Simulation summary

1. NaNiAsO4 [No. 2], V_O^{×} defect (3-fold site), 42-atom cell: GGA-PBEsol net spin magnetisation per cell 12 Bohr magnetons, largest atomic spin magnetic moment 1.567 Bohr magnetons
2. Li2S [P63/mmc], (11-20) surface, 3.9 Å film: LDA electron affinity (EA) 2.0 eV
3. Fe3CoNi6 (010) [No. 11], 8.0 Å film: r²SCAN net spin moment 1.5 μB per atom
4. MgHgZn2Te4 [R3m], Al substituting for Zn (site 2 of 2), 1 in 8: MS-PBEl calculated occupied-unoccupied gap 0.000 eV
5. In8N5As3 [No. 156], V_In^{×} defect (site 7 of 8), 48-atom cell, from the pure elements: r²SCAN ΔEf 4.1 eV
6. MgSc2Hf (10-10) [No. 166], 9.2 Å film: r²SCAN WF 3.4 eV
7. NbO2 [P-1], (010) surface, 8.6 Å film: optB88-vdW mean density of states in a window of roughly ±0.2 eV centred on EF 0.213 states/eV per atom
8. Zr3NbCu2 [P4/mmm], (101) surface, 9.3 Å film: HSE WF 3.6 eV
9. Cs2RbNbOF5 (100) [No. 107], 13.3 Å film: HSE (remark: doubtful: the average over energy may be far from the value at the Fermi level itself, and can even change the other way) mean density of states in a window of roughly ±0.2 eV centred on EF 0.575 states/eV per atom
10. Ca4Mg3H14 [No. 189], V_H^{×} defect (12-fold site), 63-atom cell, from the pure elements: LDA (remark: doubtful: it includes the strain energy of another functional's geometry) ΔEf 1.6 eV
11. Rh3Cu [R-3m], (11-20) surface, 6.7 Å film: HSE mean density of states in a window of roughly ±0.2 eV centred on EF 0.774 states/eV per atom
12. Ge2O3, V_Ge^{×} defect (3-fold site) in a sheet, 30-atom cell: r²SCAN calculated widest DOS gap near the Fermi level EF 3.961 eV, calculated occupied-unoccupied gap 3.961 eV
13. Sr2MgCu3As4 [C222], Au substituting for Cu (5-fold site), 1 in 9: r²SCAN mean density of states in a window of roughly ±0.4 eV centred on EF 0.140 states/eV per atom
14. Cs2SrSn2S4 (110) [No. 12], 7.9 Å film: LDA calculated smallest direct gap 1.483 eV
15. Rh2Sb [Pnma], neutral Sb vacancy, 24-atom cell: SCAN mean density of states in a window of roughly ±0.4 eV centred on EF 0.811 states/eV per atom
16. ZrPtGe [No. 62]: optB86b-vdW (remark: doubtful: it includes the strain energy of another functional's geometry) heat of formation -1.0 eV per atom